{"formula": "orthorhombic Nb3B4", "sg": "Immm", "xc": "r²SCAN + SOC", "remark": "not checked against measurements", "ballistic conductance per area (across the (001) plane) [×10¹⁵ S/m²]": 0.616, "ballistic conductance per area (across the (100) plane) [×10¹⁵ S/m²]": 0.809, "ballistic conductance per area (across the (010) plane) [×10¹⁵ S/m²]": 0.714, "ballistic conductance per area (across the (110) plane) [×10¹⁵ S/m²]": 0.726, "ballistic conductance per area (across the (101) plane) [×10¹⁵ S/m²]": 0.801, "ballistic conductance per area (across the (011) plane) [×10¹⁵ S/m²]": 0.709}
{"formula": "Nb5B6", "sg": "Cmmm", "case": "with the a axis shorter than b", "xc": "RPBE", "remark": "not checked against measurements", "ballistic conductance per area (across the (111) plane) [×10¹⁵ S/m²]": 0.579, "ballistic conductance per area (mean over all planes) [×10¹⁵ S/m²]": 0.592}
{"formula": "orthorhombic Pt3Ge2", "sg": "Cmcm", "xc": "r2SCAN meta-GGA", "remark": "not checked against measurements; the lattice has imaginary phonons at 295 K in one or more functionals", "ballistic conductance per area (across the (001) plane) [×10¹⁵ S/m²]": 0.518, "ballistic conductance per area (across the (100) plane) [×10¹⁵ S/m²]": 0.737, "ballistic conductance per area (across the (010) plane) [×10¹⁵ S/m²]": 0.494, "ballistic conductance per area (across the (110) plane) [×10¹⁵ S/m²]": 0.718, "ballistic conductance per area (across the (101) plane) [×10¹⁵ S/m²]": 0.691, "ballistic conductance per area (across the (011) plane) [×10¹⁵ S/m²]": 0.509}
{"formula": "orthorhombic Sc3OsC4", "sg": "Immm", "xc": "HSE06 hybrid DFT", "remark": "not checked against measurements; the lattice has imaginary phonons at 295 K in one or more functionals", "ballistic conductance per area (across the (001) plane) [×10¹⁵ S/m²]": 0.119, "ballistic conductance per area (across the (100) plane) [×10¹⁵ S/m²]": 0.298, "ballistic conductance per area (across the (010) plane) [×10¹⁵ S/m²]": 0.631, "ballistic conductance per area (across the (110) plane) [×10¹⁵ S/m²]": 0.438, "ballistic conductance per area (across the (101) plane) [×10¹⁵ S/m²]": 0.290, "ballistic conductance per area (across the (011) plane) [×10¹⁵ S/m²]": 0.595}